DFT results

DFT (PBE) run on Pt3In intermetallic (Pm-3m, #221), fixed Pt3Ag cell finished: theoretical Eg = 0.00 eV; vs observed: unstrained Pt3In (Cu3Au type, Pm-3m): band gap = 0 eV (a metal, no gap)
DFT (PBEsol) run on rock-salt PbSe (Fm-3m), -2% biaxial strain in the (001) plane (remark: without LO-TO splitting) finished: highest phonon wavenumber at q = 0 (without LO–TO splitting) = 80 cm-1; vs observed: unstrained PbSe (Fm-3m): zone-centre TO phonon = 44 cm⁻¹ (300 K)
DFT (PBE) run on molybdenum silicide (MoSi2) (P6_222, #180), fixed CrSi2 cell (remark: doubtful) finished: density of states within about 0.2 eV of the Fermi energy = 0.023 states/eV per atom
DFT (PBEsol) run on Tl3AsSe2S (Cm, #8), +0.75% equibiaxial strain in (001) finished: effective mass of electrons = 0.28 m₀
SevenNet-l3i5+D3(BJ) (machine-learned potential) run on ordered Sc0.8Ga0.2N (R-3m, #166) (remark: without LO-TO splitting) finished: highest phonon wavenumber at q = 0 (without LO–TO splitting) = 711 cm-1
DFT (PBEsol) run on ordered W0.5Mo0.5Te2 (P-6m2, #187) (remark: doubtful: it includes the strain energy of another functional's geometry) finished: ΔEf = -0.14 eV/atom
PBE+rVV10L run on tantalum tungsten molybdenum silicide (TaWMo2Si8) (Cmm2, #35), at 1.5 gigapascals finished: volume = 13.7 Å³ per atom
DFT (PBEsol) run on HfSiC2 (P6_3mc, #186) finished: hole conductivity effective mass (directional harmonic mean) = 0.389 m₀
r2SCAN meta-GGA run on VWSi4 (C2/m), +3% uniaxial strain along [010], other dimensions held finished: density of states within about 0.2 eV of the Fermi energy = 0.311 states/eV per atom, applied uniaxial stress (σ > 0 for tension) = 9.554 GPa
DFT (PBEsol) run on LaRh3Ga2 intermetallic (P6/mmm, #191), -1% equibiaxial strain in (0001) finished: volume = 16.9 Å³ per atom
PET-OMAD-S (machine-learned potential) run on ordered PdGe0.5Si0.5 (Pmn2_1, #31), ε_biax = -3% in the (010) plane, all other strains zero finished: strain-induced change in total energy = 29.84 meV/atom, mean biaxial stress (tension positive) = -11.43 GPa
DFT (PBEsol) run on CaCNSb (R3m, #160) finished: ΔEf = -0.04 eV/atom